Calculated properties

| compound | symmetry | case | theory | remark | result |
|---|---|---|---|---|---|
| monoclinic IGZO | P2/m, #10 | Sn_In–Zn_Ga complex, cations ordered, energetically most favourable configuration at each charge | hybrid DFT (HSE06) | not checked against measurements | V_rel (q = 0) 1.6 Å³; dE_f/dε for biaxial strain in the (001) plane, tension positive, q = 0 27 meV/%; ∂E_form/∂ε for [100] uniaxial loading with free lateral relaxation, tensile strain positive, charge 0 18 meV/% |
| C54 titanium disilicide | - | Ta_Ti defect | DFT (PBEsol) | not checked against measurements | V_rel 1.3 Å³; rate of change of formation energy with (001) in-plane biaxial tensile strain -24 meV/%; strain coefficient of the formation energy for uniaxial stress along [100], tension positive -14 meV/% |
| bixbyite In2O3 | Ia-3 | C on O's site next to a vacancy of O, in its lowest form at each charge | hybrid DFT (HSE06) | not checked against measurements | V_rel (q = 0) 8.9 Å³; minimum dE_f/dε over defect orientations for biaxial tensile strain in the (001) plane, charge state 0 -157 meV/%; upper bound over defect orientations of the formation energy change per unit tensile biaxial strain in the (001) plane, defect charge 0 -53 meV/%; dE_f/dε for uniaxial stress ∥ [110] (ε > 0 in tension, q = 0, min. over orientations) -61 meV/%; strain derivative of the defect formation energy for uniaxial stress along [110] (tensile strain positive), charge state 0, maximum over defect orientations -8 meV/% |
| aluminum nitride | - | La_Al–V_Al complex, minimum-energy geometry along the jump path | DFT (PBEsol) | not checked against measurements | relaxation volume (charge state -3, electron reservoir at the VBM) 18.4 Å³; relaxation volume in charge state -3 with the Fermi level at the conduction band minimum -1.4 Å³ |